{"formula": "OH-terminated α-cristobalite SiO2(101) bearing 4.9 single Si–OH groups per square nanometer", "case": "surface O atom (bonded to H and Si, and to Hf of the adsorbate; level with the adsorbate-free surface's top heavy atom) beside the adsorbed product of the step O-Hf(NEtMe)3* + O3 → O-Hf(NEtMe)2(NMeCHMe-OOOH)* (earlier: Hf(NEtMe)4 binds at O-H and loses NEtMe as HNEtMe), θ = 0.61 nm⁻²", "xc": "PBEsol ΔSCF on r2SCAN+rVV10 geometries", "remark": "its lab check passed, but had no case like this; the product may have lower forms", "O 1s BE (vs. E_vac of the adsorbate-free surface, one-point calibration to experiment) [eV]": 538.79, "O 1s core-level shift with respect to the substrate line [eV]": 0.84}
{"formula": "bare m-ZrO2(-111) surface", "case": "surface O atom (bonded to 2 Zr, and to Hf of the adsorbate; level with the adsorbate-free surface's top heavy atom) beside the adsorbed product of the step Hf(NEtMe)4 → Hf(NEtMe)3* + NEtMe*, θ = 0.75 nm⁻²", "xc": "r2SCAN ΔSCF on r2SCAN+rVV10 geometries", "remark": "its lab check passed, but had no case like this; the product may have lower forms", "O 1s BE (vs. E_vac of the adsorbate-free surface, one-point calibration to experiment) [eV]": 534.82, "O 1s core-level shift with respect to the substrate line [eV]": -0.33, "initial-state term of ΔEB(O 1s) relative to the substrate line [eV]": -0.45, "O 1s final-state shift vs. the substrate line [eV]": 0.12}